Computed values

r²SCAN run on CsAuPbTe2 (No. 67), with the lattice vectors of CsAuCdTe2 finished: computed minimum vertical band gap = 0.432 eV
GGA-PBEsol run on InAl2P3 (No. 44), with the lattice vectors of InAl2As3 finished: directional harmonic mean hole mass ⟨1/mh*⟩⁻¹ = 0.256 m₀
HSE run on SnPbS2 (R-3m) finished: heat of formation = -0.46 eV per atom
r²SCAN-L run on RuIr2 (Cmcm) finished: volume = 14.3 A^3/atom